Computed values

r2SCAN+rVV10 predicts that a neutral In atom on Al's site in c(4×4)β reconstruction of clean AlAs(001) (surface cell area 1.28 nm²) has a mean In–host bond distance with In in the 3rd atomic layer of 2.65 Å, a fifth-layer mean In–host bond length of 2.61 Å, a mean length of the In atom's bonds to the host (in the seventh atomic layer) of 2.61 Å and a mean In–host bond distance at a ninth-layer site of 2.60 Å.